r²SCAN gives CdKRbH4 (Cmcm) an average Bader charge of Rb of 0.81 e, an average Bader charge of K of 0.82 e, an average Bader charge of Cd of 0.52 e and an average Bader charge of H of -0.54 e.
r²SCAN gives NiY4B14 (P4/mnc) an average Bader charge of Y of 1.78 e, an average Bader charge of Ni of -0.10 e and an average Bader charge of B of -0.50 e.
r²SCAN predicts that ZnTa2C (P6_3/mmc) has an average Bader charge of Ta of 1.33 e, an average Bader charge of Zn of -0.61 e and an average Bader charge of C of -2.05 e.
r²SCAN predicts that Pd8NiCa3 (R-3m) has an average Bader charge of Ca of 1.40 e, an average Bader charge of Ni of -0.08 e and an average Bader charge of Pd of -0.51 e.
r²SCAN predicts that Al4Fe2Sc (I4/mmm) has an average Bader charge of Sc of 1.34 e, an average Bader charge of Fe of -0.87 e and an average Bader charge of Al of 0.10 e.
r²SCAN predicts that Cm4SiS3 (I4/mmm) has a mean net Bader charge per curium atom of 1.51 e, an average Bader charge of Si of -1.69 e and an average Bader charge of S of -1.45 e.
r²SCAN gives AlZnPdRu (F-43m) an average Bader charge of Ru of -1.24 e, an average Bader charge of Pd of -1.11 e, an average Bader charge of Zn of 0.42 e and an average Bader charge of Al of 1.93 e.
r²SCAN predicts that Sn3ZnNi12 (P4/mmm) has an average Bader charge of Ni of -0.17 e, an average Bader charge of Zn of 0.31 e and an average Bader charge of Sn of 0.58 e.
r2SCAN+rVV10 predicts that InLiKAs2 (C2/m) has an average Bader charge of K of 0.77 e, an average Bader charge of Li of 0.87 e, an average Bader charge of In of 0.63 e and an average Bader charge of As of -1.13 e.
r²SCAN predicts that RuNb3Ta2 (Cmmm) has an average Bader charge of Ta of -0.03 e, an average Bader charge of Nb of 0.45 e and an average Bader charge of Ru of -1.29 e.
r2SCAN+rVV10 predicts that Cu2CdGeTe4 (I-42m) has an average Bader charge of Cu of 0.21 e, an average Bader charge of Cd of 0.57 e, an average Bader charge of Ge of 0.42 e and an average Bader charge of Te of -0.35 e.
r2SCAN+U predicts that Cr15NiO24 (R3) has an average Bader charge of Ni of 1.36 e, an average Bader charge of Cr of 1.88 e and an average Bader charge of O of -1.23 e.
r2SCAN+rVV10 predicts that Cs6AuH3F2 (C2/m) has an average Bader charge of Cs of 0.80 e, an average Bader charge of Au of -0.77 e, an average Bader charge of H of -0.75 e and an average Bader charge of F of -0.89 e.
r²SCAN gives TiVW4 (C2/m) an average Bader charge of Ti of 1.25 e, an average Bader charge of V of 0.74 e and an average Bader charge of W of -0.50 e.
r2SCAN+U gives BaEr2CuO5 (Pnma) an average Bader charge of Ba of 1.54 e, an average Bader charge of Er of 2.15 e, an average Bader charge of Cu of 1.07 e and an average Bader charge of O of -1.38 e.
r²SCAN gives Al2Au8Cu3 (C2/m) an average Bader charge of Cu of 0.19 e, an average Bader charge of Au of -0.57 e and an average Bader charge of Al of 2.01 e.